DFT results

When Ba1 Co1 Ir2 (R3m) is calculated with PBEsol+DMFT, the long-time d-shell moment in the paramagnet (maximum over sites) is 1.339 Bohr magnetons, the max. d-shell μ_inst is 1.762 Bohr magnetons and the m*/m_band is 3.264.

When Al2 Fe7 (P-3m1) is calculated with PBEsol+DMFT, the long-time d-shell moment in the paramagnet (maximum over sites) is 2.215 Bohr magnetons and the max. d-shell μ_inst is 2.537 Bohr magnetons.

We ran PBEsol+DMFT on K2 Se4 Tl1 V1 (I-42m) and found that its long-time d-shell moment in the paramagnet (maximum over sites) is 0.000 Bohr magnetons and its max. d-shell μ_inst is 1.743 Bohr magnetons.

We ran PBEsol+DMFT on A15 Nb3Pt (Pm-3n) and found that its long-time d-shell moment in the paramagnet (maximum over sites) is 0.160 Bohr magnetons, its max. d-shell μ_inst is 1.737 Bohr magnetons and its m*/m_band is 1.125.